DFT results

With PBEsol on r²SCAN geometries, we obtain for vacancy-mediated migration of iron in Si3 Ti5 (P63/mcm, hexagonal) (substitutional on the Ti site, paired with V_Ti) (remark: not checked against measurements) an impurity–vacancy binding energy (positive if attractive) of 0.00 eV.